{"compound": "NbW2Mo2", "space_group": "Fmmm", "system": "(010) surface, 9.0 Å film", "method": "PW91", "remark": "doubtful: it includes the strain energy of another functional's geometry", "surface energy [J/m²]": 2.79}
{"compound": "K2Se3", "space_group": "Cmc21", "system": "(110) surface, 17.9 Å film", "method": "WC", "remark": "doubtful: it includes the strain energy of another functional's geometry", "surface energy [J/m²]": 0.21}
{"compound": "Cr1 Si2 Ti1", "space_group": "Imm2", "system": "(100)-oriented surface, film thickness 8.9 Å", "method": "DFT-PBEsol", "remark": "doubtful", "surface energy [J/m²]": 2.21}
{"compound": "copper germanium selenide", "space_group": "Cc", "system": "(010)-oriented surface, film thickness 11.9 Å", "method": "PET-MAD-S 1.6 (machine-learned potential)", "surface energy [J/m²]": 0.40}